DFT results

r²SCAN gives TaAl3 (tantalum trialuminide) (space group I4/mmm, No. 139) (D022 structure, in shear on (010) along [100], other stresses relaxed) a relative change in shear-plane spacing at 21% shear strain of 5.4 %, a relative change in shear-plane spacing at 24.5% shear strain of 7.6 %, a relative change in shear-plane spacing at 28% shear strain of 9.9 % and a relative change in shear-plane spacing at 31.5% shear strain of 12.7 %. HSE06 on r2SCAN geometries gives a Ga atom (bonded to 5 O; 2.70 Å from the defect) at interstitial H (charge -1; as a hydroxyl; nearest metals Ga at 2.3 Å, In at 2.6 Å, In at 2.7 Å, Ga at 2.7 Å and In at 2.9 Å) in non-crystalline In–Ga–Zn oxide with [In]:[Ga]:[Zn] = 2:2:1 (remark: such values missed their lab check; a learned potential made the glass; the structure isn't a minimum in HSE06; metals trap two of the electrons, and in HSE06 such forms are almost never as stable as charge +1) a C_Q(⁷¹Ga) of 13.4 MHz.